Computed values

| crystal | symmetry | case | functional | remark | distance between the Ta-N neighbours that the load stretches most (at 21% shear strain) [Å] | distance between the Ta-N neighbours that the load stretches most (at 24.5% shear strain) [Å] | distance between the Ta-N neighbours that the load stretches most (at 28% shear strain) [Å] | distance between the Ta-N neighbours that the load stretches most (at 31.5% shear strain) [Å] |
|---|---|---|---|---|---|---|---|---|
| TaN | P-62m | ε structure, shear loading along [0001] on (01-10), remaining stress components relaxed to zero | r2SCAN | past the first instability in r2SCAN | 2.463 | 2.533 | 2.604 | 2.708 |